DFT results

NiSi (Pnma), dissolved Mo, rich limits set by the pure elements or spontaneous vacancies, ignoring other compounds
functional: optB86b-vdW on r²SCAN geometries
remark: the same calculation in r2SCAN missed its lab check
Q (V_Ni mechanism, equilibrium, Ni-rich, from the most stable site): 3.75 eV
equilibrium activation energy for diffusion by the Ni vacancy mechanism, relative to its most stable site (Si-rich limit): 2.77 eV

NiAl (Pm-3m), dissolved Au, rich limits set by the pure elements or spontaneous vacancies, ignoring other compounds
functional: RPBE on r²SCAN geometries
remark: the same calculation in r2SCAN missed its lab check; this route is in doubt
Q (V_Ni mechanism, equilibrium, Ni-rich, from the most stable site): 4.35 eV
equilibrium activation energy for diffusion by the Ni vacancy mechanism, relative to its most stable site (Al-rich limit): 2.31 eV